r2SCAN meta-GGA predicts that the Co<sub>i</sub> defect in α-alumina (in the lowest form on its migration path) (remark: not checked against measurements) has a defect relaxation volume in charge state +3 at E<sub>F</sub> = E<sub>VBM</sub> of 13.0 Å^3 and a relaxation volume in charge state +3 with the Fermi level at the conduction band minimum of 36.8 Å^3.

r2SCAN meta-GGA predicts that the Al<sub>Hf</sub>–Ta<sub>Hf</sub> complex in baddeleyite-type hafnium oxide (in its lowest form at each charge) (remark: not checked against measurements) has a V<sub>rel</sub> (q = 0) of -7.6 Å^3, a slope of the defect formation energy versus biaxial strain in the (001) plane (tensile positive) for charge state 0 of 245 meV/% and a dE_f/dε (uniaxial stress ∥ [100], tensile ε > 0, q = 0) of 51 meV/%.

r2SCAN meta-GGA gives the F<sub>O</sub>–Mg<sub>Sc</sub> complex in C-type scandium oxide (in its lowest form at each charge) (remark: the pair may not be bound; not checked against measurements) a defect relaxation volume in charge state -2 at E<sub>F</sub> = E<sub>VBM</sub> of 4.2 Å^3, a relaxation volume in charge state -2 with the Fermi level at the conduction band minimum of 1.6 Å^3, a lower bound over defect orientations of the formation energy change per unit tensile biaxial strain in the (001) plane, charge -2, Fermi level at VBM of -56 meV/%, a (dE_f/dε_∥)_max over orientations, (001) biaxial strain, tension positive, q = -2, E<sub>F</sub> = E<sub>VBM</sub> of -48 meV/%, a strain derivative of the defect formation energy for uniaxial stress along [110] (tensile strain positive), charge state -2, E<sub>F</sub> at the VBM, minimum over defect orientations of -36 meV/% and a formation energy change per unit tensile strain under [110] uniaxial stress, highest value over orientations, q = -2, E<sub>F</sub> at the valence band maximum of -6 meV/%.

DD-r2SCAN predicts that the B<sub>Si</sub>–C<sub>i</sub> complex in 4H-silicon carbide (P6<sub>3</sub>mc) (in its lowest form at each charge) (remark: not checked against measurements) has a defect relaxation volume in charge state -1 at E<sub>F</sub> = E<sub>VBM</sub> of 2.1 Å^3, a relaxation volume in charge state -1 with the Fermi level at the conduction band minimum of 1.7 Å^3, a slope of defect formation energy vs. (001) biaxial tensile strain, charge state -1, Fermi level at VBM of 22 meV/%, a strain derivative of the defect formation energy for uniaxial stress along [100] (tensile strain positive), charge state -1, E<sub>F</sub> at the VBM, minimum over defect orientations of -58 meV/% and a formation energy change per unit tensile strain under [100] uniaxial stress, highest value over orientations, q = -1, E<sub>F</sub> at the valence band maximum of 141 meV/%.

DD-r2SCAN gives the Co<sub>Y</sub> defect in cubic yttrium oxide (in its lowest form at each charge) (remark: not checked against measurements) a defect relaxation volume in charge state -1 at E<sub>F</sub> = E<sub>VBM</sub> of -5.8 Å^3 and a relaxation volume in charge state -1 with the Fermi level at the conduction band minimum of -10.5 Å^3.

HSE06 hybrid DFT gives P on Ge's site next to a vacancy of Ge in alpha-quartz GeO2 (P3121) (in its lowest form at each charge) (remark: depends on the cell's size; not checked against measurements) a defect relaxation volume in charge state -1 at E<sub>F</sub> = E<sub>VBM</sub> of -40.4 Å^3, a relaxation volume in charge state -1 with the Fermi level at the conduction band minimum of -49.3 Å^3, a slope of defect formation energy vs. (001) biaxial tensile strain, charge state -1, Fermi level at VBM of 186 meV/%, a strain derivative of the defect formation energy for uniaxial stress along [100] (tensile strain positive), charge state -1, E<sub>F</sub> at the VBM, minimum over defect orientations of -47 meV/% and a formation energy change per unit tensile strain under [100] uniaxial stress, highest value over orientations, q = -1, E<sub>F</sub> at the valence band maximum of 175 meV/%.

r2SCAN meta-GGA predicts that the Ge<sub>C</sub>–N<sub>C</sub> complex in diamond (carbon) (in its lowest form at each charge) has a V<sub>rel</sub> (q = 0) of 12.5 Å^3, a minimum dE_f/dε over defect orientations for biaxial tensile strain in the (001) plane, charge state 0 of -677 meV/%, a biaxial strain coefficient of the defect formation energy ((001) plane, tensile positive), highest value over all orientations, charge state 0 of -526 meV/%, a rate of change of the formation energy with uniaxial-stress tensile strain along [110], q = 0, lowest value over orientations of -423 meV/% and a rate of change of the formation energy with uniaxial-stress tensile strain along [110], q = 0, highest value over orientations of -241 meV/%.